First-principles data

gaseous Zr(SiH3)Cl3⁺, doublet, cation of: trichloro(silyl)zirconium by ωB97X-D3(BJ) → interatomic distance d(Zr-Si) 2.914 angstrom, Zr–Cl interatomic distance (central atom to ligand) 2.283 angstrom, angle subtended at Zr by two Cl atoms 119 degrees, Cl-Zr-Si bond angle (min.) 85 degrees, maximum bond angle θ(Cl-Zr-Si) 86 degrees
the gas-phase silylation ZrCl4 + Si2H6 → Zr(SiH3)Cl3 + SiH3Cl by ωB97X-D3(BJ) → Zr–Si internuclear separation for the new bond in the first-listed product 2.69 angstrom, Mayer bond order of the new Zr-Si bond in the first product 0.97, Zr Hirshfeld charge (first product) 0.56 e, Si-Cl bond length in the second product (bond formed by the reaction) 2.05 angstrom, Mayer bond order (MBO) of the newly formed Si–Cl bond in the second product 1.13, Hirshfeld atomic charge of Si in the second reaction product 0.34 e